Calculated properties

Q: What does RPBE give for a lone Rh adatom at a square-microfaceted A step on Hf(0001) (remark: the same calculation in r2SCAN+rVV10 missed its lab check on barriers; the slab's magnetism may be an artefact)?
A: The hopping activation energy on the upper side of the step, on the terrace is 0.366 eV, the diffusion barrier for hopping along the lower step edge is 0.715 eV, the barrier for adatom descent by rolling over the step edge, from the upper-edge site is 1.032 eV, the ΔEES for the hopping mechanism, ETS(descent) − ETS(terrace) is 0.625 eV, the descent saddle-point energy for the exchange mechanism, relative to the upper-edge adsorption site is 0.928 eV and the saddle-point energy for step descent by exchange relative to the terrace-diffusion saddle point is 0.521 eV.